DFT results

## ZrV₄S₁₀ (P3̄m1), -3% biaxial strain in the (0001) plane, other dimensions held
r²SCAN+rVV10 results
magnetization M: 0.26 μB/atom

## NaIn4I5 (R-3m)
HSE06 results
crystal density: 4.446 g/cc
mean nearest-neighbour (NN) spacing: 3.447 Å
a: 4.875 Å
⟨d⟩ from the Na site to its 6 NNs: 3.319 Å

## C27H20OSe2 (P-1)
vdW-DF3-opt1 results
hole effective mass (harmonic mean over directions): 4.986 m_0

## ScLuSi (I4/mmm), -3% biaxial strain in the (001) plane
CHGNet 0.3.0 (machine-learned potential) results
strain energy: 13.68 meV per atom
average in-plane stress (tensile positive): -3.523 GPa

## LuSbO₄ (I4₁/amd)
HSE06 results
V/N: 14.3 Å^3/atom

## FeGe4S2Te3 (Cm)
PBEsol results
enthalpy of formation: -0.07 eV atom⁻¹

## MoSSe (Pm)
rev-vdW-DF2 results
remark: doubtful
CBM effective mass: 0.62 m_0

## Co₃U (R3̄m), +4.5% biaxial strain in the (0001) plane
r2SCAN results
D(E) averaged from about 0.4 eV below to about 0.4 eV above EF: 1.655 states/eV per atom
strain energy: 62.53 meV per atom
average in-plane stress (tensile positive): 15.70 GPa